GaNb6Pb [Pm-3, No. 200] was studied in MACE-MPA-0 (machine-learned potential), where its bulk modulus equals 129 GPa.
CoMnPt2 [Pmmm, No. 47] was studied in PET-OMat-S (machine-learned potential), where its bulk modulus equals 153 GPa.
ScSi3 [Pm-3m, No. 221] (on the lattice of ScGa3) was studied in GGA-PBE, where its bulk modulus equals 56 GPa.
Within MACE-MPA-0 (machine-learned potential), W2Mo3N5 [P-6m2] is found to have a bulk modulus of 441 GPa.
Within GGA-PBEsol, cubic rubidium cadmium trifluoride [Pm-3m, No. 221] is found to have a bulk modulus of 62 GPa. Experimentally, it has a bulk modulus of 61.4 GPa (cubic perovskite, 298 K, adiabatic, from single-crystal elastic constants, ultrasonic pulse).
Within GGA-PBEsol, Mn2TlV [Fm-3m, No. 225] (remark: doubtful) is found to have a bulk modulus of 111 GPa.
Within vdW-DF-cx, rock-salt SnTe [Fm-3m] (remark: doubtful: the cell's symmetry or starting geometry may have kept it from a lower structure) is found to have a bulk modulus of 42 GPa. Experimentally, SnTe (Fm-3m) has a bulk modulus of 43.5 GPa (cubic, 300 K).
Within GGA-PBE, FePt3 [Pm-3m, No. 221] (on the lattice of Ni3Fe) is found to have a bulk modulus of 798 GPa.